Calculated properties

AlNdBa2O5 (space group P21, No. 4) by DFT (r2SCAN) (remark: 4f levels left out) => spontaneous polarisation 5.8 μC/cm², switching barrier upper bound 4.7 meV/atom, polar well depth upper bound 4.7 meV/atom, ideal switching field upper bound 12.1 MV/cm, non-polar reference's energy above the crystal 4.7 meV/atom
monocalcium aluminate (space group P63, No. 173) by DFT (r2SCAN) => spontaneous polarisation 6.1 μC/cm², switching barrier upper bound 11.3 meV/atom, polar well depth upper bound 11.3 meV/atom, ideal switching field upper bound 35.8 MV/cm, non-polar reference's energy above the crystal 11.3 meV/atom
Ca2Ru3O8 (space group C2/m) by DFT (r2SCAN) => spontaneous polarisation 0.0 μC/cm²
PdBaO3 (space group P63cm, No. 185) by DFT (r2SCAN) => spontaneous polarisation 9.6 μC/cm², switching barrier upper bound 4.1 meV/atom, polar well depth upper bound 4.1 meV/atom, ideal switching field upper bound 7.0 MV/cm, non-polar reference's energy above the crystal 4.1 meV/atom